Within PET-OMat-S+D3(BJ) (machine-learned potential), W2S3Se (space group Pm) is found to have a volume of 18.3 Å3/atom.
Within vdW-DF2, the hexagonal La2O3 (10-11) surface (space group P-3m1) (d_slab = 8.9 Å) is found to have a calculated band-gap energy of 1.54 eV. Experimentally, bulk La2O3 (P-3m1) has a band gap of 6.0 eV (approximate).
Within HSE06, the rock-salt CaS (001) surface (d_slab = 11.3 Å) is found to have an electron affinity of 1.95 eV.
InGaS2 (space group P3m1) was studied in PBE+D3(BJ) (remark: without LO-TO splitting), where its highest optical phonon frequency at Γ equals 324 cm-1.
Within PBEsol, TaSnS2 (space group P63/mmc) is found to have a lattice parameter a of 3.287 angstrom and a unit-cell parameter c of 17.42 angstrom. In experiments on TaSnS2 (P63/mmc), a = 3.28 Å (powder, X-ray diffraction).
the corundum-type In2O3 (0001) surface (space group R-3c) (d_slab = 4.8 Å) was studied in PBEsol, where its surface energy equals 1.25 J/m^2.
Within PBE, a (311) film of Al (thickness ≈ 11 Å, In substituted for the outermost Al) is found to have a calculated band-gap energy of 0.00 eV.
Within r2SCAN+D3(BJ), a sheet of Sb2SSeTe (space group R3m) (1 layer) is found to have a formation enthalpy of -0.17 eV/atom.